* isolated Mo adatom on H-passivated Si(110) with one H per top-layer Si atom, including any reaction with the surface: PBEsol (remark: the same calculation in r2SCAN+rVV10 missed its lab check; it reacts with the surface, and a lower structure may well be missing) single-atom adsorption strength relative to the gas-phase atom (higher = more strongly bound) 4.67 eV